PBEsol on HSE06 geometries run on Si, substitutional Ni impurity, charge -1, spin 1/2, about Cs symmetry, nucleus: Si with 4 Si at 2.36 Å, 5.98 Å from the atom with the most spin, mean of 2 alike (remark: not the lowest state that a search found; the ground state is unsure; the isotropic part lacks core polarization) finished: ²⁹Si isotropic hf coupling (Axx + Ayy + Azz)/3 = -25.0 MHz, ²⁹Si anisotropic HFCC A_aniso (A∥ = A_iso + 2A_aniso) = -3.55 MHz
transition-state theory on rev-vdW-DF2//r2SCAN+rVV10 run on amorphous HfO2 with 6.7 OH per nm², reaction Hf(NEtMe)4 → HfC12H32N4(H)* (in which the surface's O-H bond parts, with what it took from the surface in brackets; Hf(NEtMe)4 = tetrakis(ethylmethylamido)hafnium) at a full inhibitor layer of butylphosphonic acid (bound by BuPO3H2 + OH* → PC4H10O3* + H2O; 3.3 per nm²), less one molecule per cell,, 1.19 nm² cell, gas at 10 Pa (remark: not checked against measurements; from a constrained structure, not a true saddle; one patch of a glass that a learned potential made; the product can fall back, so it assumes a further step that takes 1 s; with estimated vibrations) finished: lg(r_net / s⁻¹) per site, competing pathways excluded, T = 150 °C = -0.4, lg(r_net / s⁻¹) per site, competing pathways excluded, T = 250 °C = -4.2, lg(r_net / s⁻¹) per site, competing pathways excluded, T = 350 °C = -6.8
DD-PBE0 run on an interstitial O2 molecule in amorphous In-Ga oxide (In:Ga = 1:1), at a site beside a void where it rests at charge 0 as a triplet O2 molecule, with O bonded to no metal, and O bonded to no metal, Fermi level at the conduction band minimum, against O2 gas (remark: a learned potential made the glass; not checked against measurements, and a related check on crystals missed; without dispersion; one site in one model) finished: E_f (q = 0) = 1.26 eV, E_f (q = -1) = 0.30 eV, E_f (q = -2) = -0.60 eV
HSE06//r2SCAN+rVV10 run on α-quartz SiO₂(0001) with 9.7 geminal silanols per nm², after replacing 3.5 OH per nm² by F, reaction OH(surface) + 1/2 F2(g) → F(surface) + 1/2 O2(g) + 1/2 H2(g), in-plane supercell area: 1.44 nm2 (remark: not checked against measurements) finished: integral reaction energy at this coverage, averaged from zero coverage = -0.50 eV
B2GP-PLYP-D3(BJ)//ωB97X-D3(BJ) run on gas-phase ion-pair formation e⁻ + MgCl(OMe) → Mg(OMe)⁺ + Cl⁻ + e⁻ (remark: not checked against measurements) finished: thermochemical threshold at 0 K = 8.60 eV
ωB97M-V//ωB97X-D3(BJ) run on an intermediate of the gas-phase oxidative addition RhCl(CO)2 + SiH4 → RhH(SiH3)Cl(CO)2, singlet, with both the old and the new bonds (remark: not checked against measurements) finished: ΔH_298 with respect to the isolated reactants = -76.8 kJ/mol
r2SCAN+rVV10 run on initially bare cubic TaN(100), after adsorbing 15.6 F per nm², 0.77 nm² cell (remark: a rebuilt layer, which a real surface needn't reach; from a provisional projection; r2SCAN+rVV10's magnetism here may be an artefact; the slab may be too thin; the starting surface has a lower form) finished: ⟨ICOHP⟩ of intact Ta–N back bonds, before modification, surface Ta sites taking up 1 added F = -3.91 eV, avg. ICOHP (Ta–N back bonds, intact), after modification, surface Ta bound to 1 added F = -3.99 eV
rev-vdW-DF2 + harmonic transition-state theory run on N diffusion into the Si-terminated NiSi₂(111) surface, θ_N = 2.0 atoms/nm², lowest surface minimum → lowest subsurface minimum ≤ 2.58 Å deep (remark: not checked against measurements) finished: log₁₀(k/s⁻¹) at 200 °C = 1.0, log₁₀(k/s⁻¹) at 300 °C = 3.1, log₁₀(k/s⁻¹) at 400 °C = 4.5
r2SCAN run on amorphous InGaZnO₄, In atom (with a share of the trapped electrons; neighbours O at 2.15, 2.15, 2.22, 2.23 and 2.50 Å; nearest metal In at 2.98 Å; 2.0 Å from the defect) at an O vacancy holding one H (charge -1; as H on metal; the missing O was bonded to 2 Ga and 1 Zn; nearest metals In at 2.0 Å, In at 2.1 Å, In at 2.4 Å, Ga at 2.8 Å and Ga at 3.5 Å) (remark: a learned potential made the glass; it may ionize in a larger cell; metals trap two of the electrons, and in HSE06 such forms are almost never as stable as charge +1) finished: Δns in the atomic sphere relative to the same atom without the defect = 0.05
PBEsol ΔSCF on r2SCAN+rVV10 geometries run on uncovered (110) face of molybdenum, surface Mo atom (bonded to H and 10 Mo, and to C of the adsorbate; level with the adsorbate-free surface's top heavy atom; one of 2 alike) beside reacted EtI (split into C2H5 (on Mo) and I (on Mo)), θ = 0.89 nm⁻² (remark: its lab check passed, but had no case like this; other products may be lower) finished: Mo 3d5/2 XPS peak position on a Fermi-referenced binding-energy scale calibrated with one measured line = 227.69 eV, Mo 3d5/2 BE shift from the substrate signal = -0.20 eV
HSE06 (relaxed in HSE06) run on peroxo species hosting self-trapped holes (charge state +2) in amorphous In-Ga-Zn-O (cation composition 1:4:1), mean value for sites at the upper edge of the valence band (remark: a learned potential made the glass; not checked against measurements, and a related check on crystals missed) finished: effective correlation energy U_eff = -0.62 eV
LDA on r2SCAN+rVV10 geometries run on freestanding Hf₀.₅Zr₀.₅O₂ membrane with (101) faces and 7 cation layers, derived from the polar oIII polymorph (Pca2_1), P ∥ c, alternating Hf/Zr planes, unpassivated (remark: not checked against measurements) finished: bulk energy of the parent phase with respect to monoclinic P21/c bulk = 43.3 meV per cation, vacuum level offset ΔE_vac (positive polar face minus negative polar face) = -1.76 eV
r2SCAN run on H interstitial in amorphous Ga-Zn-O (Ga:Zn = 2:1), mean value over the sites (remark: a learned potential made the glass; not checked against measurements; in r2SCAN it would probably ionise first at some sites) finished: ΔE‡ of the lowest-barrier H hop among metals, defect charge -1 = 0.84 eV
r2SCAN-D4//ωB97X-D3(BJ) run on the gas-phase insertion Si(CH3)3(N(CH3)2) + SiF2 → CH3N(CH3)Si(CH3)2SiF2CH3 finished: enthalpy of reaction at 298 K = -151.8 kJ/mol
r2SCAN ΔSCF on HSE06 geometries run on HfO₂/nitrided-SiO₂ gate stack on Si(001), O atom (bonded to 2 Si at 1.61 to 1.64 Å with an angle of 129°; 3.1 Å into the amorphous SiO2 from the Si/SiO2 interface at the channel's lower face) in a stack (remark: atoms' shifts narrowly missed their lab check; one small model of the interface) finished: O 1s CLS (ref. mean BE inside a-SiO₂ on the upper channel surface) = 0.16 eV
HSE06-D3(BJ)//r2SCAN+rVV10 run on amorphous Al2O3 with 7.2 OH per nm², MoO2Cl2 adsorbed on a full inhibitor layer of butylphosphonic acid (bound by BuPO3H2 + OH* → PC4H10O3* + H2O; 5.4 per nm²), 1.11 nm² cell (remark: not checked against measurements; one patch of a glass that a learned potential made; the reference layer relaxed to a lower form; the slab has a lower form) finished: adsorption energy for molecular (undissociated) adsorption, negative if favorable = -0.46 eV